{"formula": "gaseous Mn(OH)(hfac)⁻", "case": "quintet, anion of: (hexafluoroacetylacetonato)(hydroxo)manganese", "xc": "B2GP-PLYP-D3(BJ)//ωB97X-D3(BJ)", "electronic energy of the septet relative to the quintet [eV]": 0.15}